Simulation summary

At the r²SCAN level, an In atom (neighbours O at 2.09, 2.11, 2.16, 2.16 and 2.44 Å; nearest metal Ga at 3.24 Å; 2.3 Å from the defect) at an O vacancy with one H 3.4 Å away (charge 0; as H on metal; the missing O was bonded to 2 In and 2 Ga; the metals nearest to the vacant site are In at 2.2 Å, In at 2.3 Å, Zn at 2.4 Å, In at 2.7 Å and Ga at 3.2 Å) in amorphous 2:3:1 indium-gallium-zinc oxide (remark: not checked against measurements; a learned potential made the glass; this method's Ga and In couplings were 30 to 70% too small in two measured radicals; the isotropic part lacks core polarization; this form is never the stable one in HSE06) shows an isotropic hyperfine parameter a for In-115 of 1495 MHz, a smallest-magnitude eigenvalue of the In-115 hyperfine matrix of 1471 MHz, a ¹¹⁵In hyperfine interaction along the principal axis of second-strongest coupling of 1474 MHz and a ¹¹⁵In hyperfine interaction along the principal axis of strongest coupling of 1539 MHz. At the LAK on r2SCAN geometries level, the metal with the most spin at an O vacancy holding one H (charge 0; with one electron trapped on metals) in a-InZnO (In:Zn = 1:1) (remark: not checked against measurements; a learned potential made the glass; the isotropic part lacks core polarization; such forms are almost never the stable ones; most sites may ionize in a larger cell; some sites have a separate and much higher structure than the next lower charge's) shows an isotropic ¹¹⁵In hyperfine coupling, mean over 5 sites where that is In of 3618 MHz, a ¹¹⁵In isotropic hyperfine constant A_iso (lowest of the 5 sites at which that atom is In) of 1907 MHz, a maximum isotropic ¹¹⁵In hyperfine coupling constant among 5 sites where that atom is In of 7878 MHz and a scatter (1σ) of the isotropic ¹¹⁵In hyperfine coupling over 5 sites where that is In of 2421 MHz. At the LAK on r2SCAN geometries level, an In atom (neighbours O at 2.01, 2.11, 2.16, 2.17 and 2.22 Å; nearest metal Ga at 2.93 Å; 5.87 Å from the defect) at an O vacancy holding one H (charge 0; as H on metal; the missing O was bonded to 1 In, 1 Ga and 1 Zn; nearest metals Ga at 1.7 Å, Zn at 2.2 Å, In at 2.3 Å, Ga at 2.8 Å and Ga at 3.3 Å) in amorphous InGaZnO4 of low density (5.53 g/cm³) (remark: not checked against measurements; a learned potential made the glass; it may ionize in a larger cell; the isotropic part lacks core polarization; this form is never the stable one in HSE06) shows an isotropic hyperfine parameter a for In-115 of 173 MHz, a smallest-magnitude eigenvalue of the In-115 hyperfine matrix of 170 MHz, a ¹¹⁵In hyperfine interaction along the principal axis of second-strongest coupling of 170 MHz and a ¹¹⁵In hyperfine interaction along the principal axis of strongest coupling of 179 MHz. At the LAK on r2SCAN geometries level, an In atom (neighbours O at 2.04, 2.06, 2.06 and 2.11 Å; nearest metal Zn at 2.91 Å; 5.27 Å from the defect) at an O vacancy with one H 4.3 Å away (charge 0; as H on metal; the missing O was bonded to 2 In and 2 Zn; the metals nearest to the vacant site are Zn at 1.9 Å, In at 2.1 Å, Zn at 2.2 Å, Zn at 2.6 Å and Zn at 3.2 Å) in amorphous 1:1:2 indium-gallium-zinc oxide (remark: not checked against measurements; a learned potential made the glass; it may ionize in a larger cell; the isotropic part lacks core polarization; this form is never the stable one in HSE06) shows an isotropic hyperfine parameter a for In-115 of 71.9 MHz, a smallest-magnitude eigenvalue of the In-115 hyperfine matrix of 70.7 MHz, a ¹¹⁵In hyperfine interaction along the principal axis of second-strongest coupling of 71.1 MHz and a ¹¹⁵In hyperfine interaction along the principal axis of strongest coupling of 73.7 MHz.